Computed values

tetragonal HfSiS [P4/nmm], face: (0 0 1) / r²SCAN / share of the equilibrium shape on {001}: 63 %
tetragonal Na2BaSnTe4 [I-42m], face: (0 0 1) / r2SCAN+rVV10 / share of the equilibrium shape on {001}: 15 %
tetragonal NpOS [P4/nmm] / r²SCAN / share of the equilibrium shape on {001}: 34 %